α-copper indium selenide, (1 1 0) surface, 8.2 Å film; HSE06; electron affinity: 4.09 eV; vs experiment: CuInSe2 (I-42d): electron affinity 4.6 eV
ZnGeN2 in R3m, (11-20) surface, 4.8 Å film; LDA; ionization energy: 5.91 eV